ordered Ba$_{0.5}$Ca$_{0.5}$CuSi [P-3m1, No. 164]; PBEsol; electron-phonon resistivity at 300 K 24 μΩ·cm
Cu$_{2}$In [I4/mmm, No. 139]; optB88-vdW; formation energy 0.1 eV atom⁻¹; vs experiment: Cu2In (η, P63/mmc): formation enthalpy -24 kJ/mol, or -0.0829 eV/atom
SrRuSi3 [I4mm]; PBEsol+DMFT; largest screened d-shell local moment in the paramagnetic phase 0.077 Bohr magnetons; maximum equal-time d-shell moment 1.386 Bohr magnetons; quasiparticle mass enhancement 1.054
Rb$_{2}$KPdCl$_{5}$F [Cm, No. 8]; PBEsol; atomic volume 27 Å³ per atom
PbSi$_{3}$Ge$_{8}$ [P1, No. 1]; r²SCAN; harmonic mean of the directional hole effective masses 0.076 m₀; maximum phonon frequency at Γ (simulation cell) 397.7 cm-1; alloy formation enthalpy from the Imm2 parent compounds PbGe$_{2}$ and SiGe$_{2}$ 24.78 meV per atom
Cu$_{2}$TlBSe$_{4}$ [I-4, No. 82]; r2SCAN+SOC; formation energy -0.2 eV atom⁻¹
Na2InGaTe4 [I-4]; PBEsol; bulk modulus 20 GPa
HfSnS$_{4}$ [C2/c, No. 15]; rVV10; bulk modulus 36 GPa
cubic BaTiO$_{3}$; HLE16; mean electronic dielectric constant ε$_{∞}$ 6.773; isotropically averaged refractive index n(λ → ∞) 2.602; linear birefringence (e-ray index minus o-ray index) 0.000; vs experiment: refractive index 2.4 (cubic perovskite, single crystal, paraelectric phase); BaTiO3 (P4mm): electronic permittivity 5.76 (approximate, square of visible refractive index 2.4); BaTiO3 (phase not stated): size of the birefringence 0.061 (single crystal, at 546 nm, melt-grown, ferroelectric phase)
PbSi$_{8}$C [R3m, No. 160]; GFN1-xTB (tight binding); near-Fermi-level density of states (DOS, window half-width ≈ 0.2 eV) 0.292 states/eV per atom
Pb$_{3}$HgSeTe$_{3}$ [Amm2, No. 38]; PET-OMAD-S (machine-learned potential); lowest optical-branch frequency at the BZ center (negative for an imaginary mode) 18.67 cm-1
NbTa$_{2}$Ge$_{2}$Si$_{4}$ [C222, No. 21]; MACE-MPA-0 (machine-learned potential); formation energy -0.4 eV atom⁻¹
AlGa$_{2}$P$_{2}$Sb [Imm2, No. 44]; HSE06; lattice parameter along the a axis 4.023 angstrom; unit-cell parameter b 4.022 angstrom; lattice constant c 17.12 angstrom; density 4.198 g/cm3; average nearest-neighbour interatomic distance 2.434 angstrom; average distance d$_{avg}$ from Al to the 4 nearest atoms 2.502 angstrom
TiSi4C5 [Cm]; PET-OMat-S (machine-learned potential); formation energy 0.5 eV atom⁻¹
AuAg4In [P3m1]; PET-OMAD-S (machine-learned potential); formation energy 0.0 eV atom⁻¹
Ge2Sn2S3Se [R3m]; PBEsol; bulk modulus 49 GPa